{"compound": "aqueous conversion of [Ce(C2H6O7P2)(H2O)7]²⁺ (tricapped trigonal prismatic, singlet, ligand bound by 2 phosphoryl O, protonated at alcohol O and phosphoryl O ×2) to [Ce(C2H6O7P2)(H2O)6]²⁺ (square antiprismatic, singlet, ligand bound by 2 phosphoryl O, protonated at alcohol O and phosphoryl O ×2)", "system": "balanced by liquid water; ligand, in any protonation state: 1-hydroxyethane-1,1-diphosphonate", "method": "r2SCAN-D4/SMD//B3LYP-D4 with no outer waters", "remark": "not checked against measurements", "standard Gibbs energy difference (products − reactants) at 25 °C [kJ/mol]": -10.6}
{"compound": "the aqueous conversion of [Ti(C6H5O3)(OH)(H2O)3]²⁺ (distorted octahedral, singlet, ligand bound by 1 carbonyl O and 1 phenolic O) to [TiO(C6H6O3)(H2O)4]²⁺ (octahedral, singlet, ligand bound by 1 phenolic O, protonated at carbonyl O)", "system": "balanced by liquid water; ligand, in any protonation state: maltolate", "method": "r2SCAN-D4/SMD//B3LYP-D4 with no outer waters", "remark": "not checked against measurements", "standard Gibbs energy difference (products − reactants) at 25 °C [kJ/mol]": 14.5}
{"compound": "the aqueous conversion of [La(C3H2O4)(OH)(H2O)6] (distorted dodecahedral, singlet, ligand bound by 1 carboxyl O) to [La(C3H2O4)(OH)(H2O)3] (octahedral, singlet, ligand bound by 2 carboxyl O)", "system": "balanced by liquid water; ligand, in any protonation state: malonate", "method": "ωB97M-V/SMD//B3LYP-D4 with no outer waters", "remark": "not checked against measurements", "standard Gibbs energy difference (products − reactants) at 25 °C [kJ/mol]": -6.9}
{"compound": "aqueous conversion of [Ta(C2O4)3(H2O)2]⁻ (dodecahedral, singlet, ligand bound by 6 carboxyl O) to [Ta(C2HO4)(C2O4)2(OH)(H2O)]⁻ (pentagonal bipyramidal, singlet, ligand bound by 5 carboxyl O, protonated at carboxyl O)", "system": "balanced by liquid water; ligand, in any protonation state: oxalate", "method": "LC-ωPBE-D3(BJ)/SMD//B3LYP-D4 with no outer waters", "remark": "not checked against measurements", "standard Gibbs energy difference (products − reactants) at 25 °C [kJ/mol]": 3.6}
{"compound": "the aqueous conversion of [Ca(SO4)(OH)(H2O)5]⁻ (capped trigonal prismatic, singlet, ligand bound by 1 sulfuryl O) to [Ca(SO4)(OH)(H2O)5]⁻ (pentagonal bipyramidal, singlet, ligand bound by 1 sulfuryl O)", "system": "ligand, in any protonation state: sulfate", "method": "ωB97M-V/SMD//B3LYP-D4 with 12 explicit outer waters and a learned potential's vibrations", "remark": "not checked against measurements; unsure by about 10 kJ/mol", "standard Gibbs energy difference (products − reactants) at 25 °C [kJ/mol]": 14.0}
{"compound": "aqueous conversion of [TeO(C2H5NO2)(OH)2] (seesaw, singlet, ligand bound by 1 carboxyl O, protonated at amine N) to [TeO(C2H4NO2)(OH)] (seesaw, singlet, ligand bound by 1 amine N and 1 carboxyl O)", "system": "balanced by liquid water; ligand, in any protonation state: glycinate", "method": "ωB97M-V/SMD//B3LYP-D4 with no outer waters", "remark": "not checked against measurements", "standard Gibbs energy difference (products − reactants) at 25 °C [kJ/mol]": 20.0}
{"compound": "aqueous conversion of [Mn(C6H5O7)(OH)(H2O)4]²⁻ (distorted octahedral, sextet, ligand bound by 1 carboxyl O, protonated at alcohol O) to [Mn(C6H5O7)(OH)(H2O)]²⁻ (trigonal bipyramidal, sextet, ligand bound by 1 alcohol OH and 2 carboxyl O, protonated at coordinated alcohol O)", "system": "balanced by liquid water; ligand, in any protonation state: citrate", "method": "r2SCAN-D4/SMD//B3LYP-D4 with no outer waters", "remark": "not checked against measurements", "standard Gibbs energy difference (products − reactants) at 25 °C [kJ/mol]": -30.1}
{"compound": "aqueous conversion of [VO(C3H3O4)(C3H4O4)(OH)]⁺ (distorted octahedral, singlet, ligand bound by 4 carboxyl O, protonated at carboxyl O ×3) to [VO(C3H3O4)(C3H4O4)(OH)(H2O)2]⁺ (octahedral, singlet, ligand bound by 2 carboxyl O, protonated at carboxyl O ×3)", "system": "balanced by liquid water; ligand, in any protonation state: malonate", "method": "ωB97M-V/SMD//B3LYP-D4 with no outer waters", "remark": "not checked against measurements", "standard Gibbs energy difference (products − reactants) at 25 °C [kJ/mol]": 11.5}
{"compound": "aqueous conversion of [RuO2(C4H4O6)(H2O)] (trigonal bipyramidal, triplet, ligand bound by 1 alcohol O and 1 carboxyl O, protonated at alcohol O and carboxyl O) to [RuO(C4H4O6)(OH)2] (square pyramidal, singlet, ligand bound by 2 alcohol O, protonated at carboxyl O ×2)", "system": "balanced by liquid water; ligand, in any protonation state: L-tartrate", "method": "LC-ωPBE-D3(BJ)/SMD//B3LYP-D4 with no outer waters", "remark": "not checked against measurements", "standard Gibbs energy difference (products − reactants) at 25 °C [kJ/mol]": -5.6}